palladium silver silicide Pd8AgSi2 in Immm
functional: DFT (r2SCAN)
absorption of a small sphere in water (400 to 700 nm): 19 μm²/μm³
absorption of a small sphere in water (700 to 1350 nm): 4.3 μm²/μm³

intermetallic Sc2NiIn2Sn4 in Cmmm
functional: DFT (r2SCAN)
absorption of a small sphere in water (400 to 700 nm): 12 μm²/μm³
absorption of a small sphere in water (700 to 1350 nm): 4.6 μm²/μm³

Nb4MoMn5 in P4/mmm
functional: DFT (r2SCAN)
absorption of a small sphere in water (400 to 700 nm): 8.4 μm²/μm³
absorption of a small sphere in water (700 to 1350 nm): 3.4 μm²/μm³

intermetallic Rh4Ir3Cu in C2/m
functional: DFT (r2SCAN)
absorption of a small sphere in water (400 to 700 nm): 6.6 μm²/μm³
absorption of a small sphere in water (700 to 1350 nm): 1.3 μm²/μm³